| Crystal | Symmetry | System | Method | Remark | Result | observed |
|---|---|---|---|---|---|---|
| NaAg4Br5 | #139 | biaxially strained by -0.8% in the (001) plane | PBEsol | - | lowest optical phonon frequency at Γ (imaginary shown as negative) 19.35 cm⁻¹ | - |
| AlAsSnSe | #156 | - | HSE06+D3 | - | calculated density 4.516 g cm⁻³; average nearest-neighbour interatomic distance 2.538 angstrom; a-axis lattice constant 3.917 angstrom; lattice constant c 8.293 angstrom; ⟨d_NN⟩ (Sn site, 4-fold coordination) 2.609 angstrom | - |
| KLaTi2O6 | #44 | - | PBEsol+U | doubtful | directionally averaged hole effective mass (harmonic mean) 1.909 m₀ | - |
| In5P3S3 | #25 | - | PBEsol | - | formation energy from the elements -0.35 eV/atom | - |
| B8As7P | P3m1 | - | r2SCAN | - | calculated density 4.963 g cm⁻³; average nearest-neighbour interatomic distance 2.032 angstrom; a-axis lattice constant 6.690 angstrom; lattice constant c 5.542 angstrom; average distance d_avg from P to the 4 nearest atoms 1.989 angstrom; average distance d_avg from As to the 4 nearest atoms 2.069 angstrom | - |
| NbWB2 | #26 | - | PBEsol | - | Debye temperature Θ_D from the average sound velocity 617.8 K | - |
| B3P2Bi | #156 | in the unit cell of B3P2Sb | HSEsol | - | calculated E_g 0.00 eV | - |
| CaZnGa2Al | #22 | - | PBEsol | - | density of states within about 0.4 eV of the Fermi energy 0.222 states/eV per atom; highest zone-center phonon frequency of the computed cell 293.4 cm⁻¹ | - |
| zinc-blende Si0.5Ge0.5 | #216 | uniaxial strain ε = +1.5% along [110] | Tersoff (force field) | - | lowest optical phonon frequency at Γ (imaginary shown as negative) 435.0 cm⁻¹ | - |
| Cd2Cu2SiGe | #187 | - | vdW-DF-cx | without LO-TO splitting | highest phonon wavenumber at q = 0 (without LO–TO splitting) 281 cm⁻¹ | - |
| Se | P3121 | +2.25% shear strain between [11-20] and [0001] | HSE06+D3(BJ) | - | calculated E_g 1.08 eV | unstrained Se (P3121): band gap 1.8 eV (0 K) |
| Cu4SiP | R-3m | - | TM | doubtful: the cell isn't fully relaxed | calculated E_g 0.00 eV | - |
| K2SrSnTe4 | #121 | uniaxial strain ε = +0.75% along [100] | LDA | - | calculated smallest direct gap 0.750 eV | - |
| Ni4N | Pm-3m | -1.2% biaxial strain in the (001) plane | WC | - | volume per atom 9.9 Å3/atom | - |
| Al2BPAs2 | #156 | pressurized to 3 GPa | r2SCAN | - | lowest optical phonon frequency at Γ (imaginary shown as negative) 67.23 cm⁻¹; lattice thermal conductivity at 300 K, averaged over x, y and z 18.19 W/(m K); basal-plane (⊥ c) lattice thermal conductivity at T = 300 K 17.46 W/(m K); lattice thermal conductivity in the c direction at 300 K 19.66 W/(m K); κ_l,avg (300 K, no isotope scattering) 18.21 W/(m K) | - |
| MgCd7SSe7 | #156 | biaxially strained by -1% in the (0001) plane | PBEsol | - | lowest optical phonon frequency at Γ (imaginary shown as negative) 16.78 cm⁻¹ | - |